DFT results

Crystal; Space group; Theory; Result; observed
Zn3N2; R-3c; DFT (PBEsol); "crystal density 6.645 g/cm^3; average nearest-neighbor distance ⟨d_NN⟩ 2.008 Å; unit-cell parameter a 5.263 Å; unit-cell parameter c 14.01 Å; mean bond length between the Zn site and its 4 nearest neighbours 2.108 Å"; Zn3N2 (cubic D5_3 type, Ia-3): density = 6.22 g/cm³
Ir12Co2Ni; I4/m; DFT (r2SCAN); "crystal density 20.06 g/cm^3; average nearest-neighbor distance ⟨d_NN⟩ 2.662 Å; unit-cell parameter a 6.000 Å; unit-cell parameter c 11.42 Å; mean bond length between the Ni site and its 12 nearest neighbours 2.684 Å"; -
monoclinic CuFe2Zr2; C2/c, #15; DFT (r2SCAN); "crystal density 7.707 g/cm^3; average nearest-neighbor distance ⟨d_NN⟩ 2.399 Å; unit-cell parameter a 8.831 Å; b-axis length 4.938 Å; unit-cell parameter c 7.372 Å; ∠(a, c) of the conventional cell 106.5 deg"; -
rhombohedral Ca3SeO6; R-3, #148; hybrid DFT (HSE06); "crystal density 4.017 g/cm^3; average nearest-neighbor distance ⟨d_NN⟩ 1.953 Å; unit-cell parameter a 5.644 Å; unit-cell parameter c 13.27 Å; Ca-site bond distance averaged over the first neighbor shell 2.555 Å"; -